DFT results

Task: estimate the PBEsol+SOC result for Na3ScCl6 (space group R3).
Answer: theoretical smallest direct gap 4.156 eV